Computed values

product complex of the gas-phase abstraction TiCpCl3 + H → TiCpCl2 + HCl, spin doublet
functional: ωB97X-D3(BJ)
Ti-Cl distance (bond that the reaction breaks): 2.59 Å
Ti-Cl Mayer bond order (bond that the reaction breaks): 0.44
H-Cl distance (bond that the reaction forms): 1.33 Å
H-Cl Mayer bond order (bond that the reaction forms): 0.81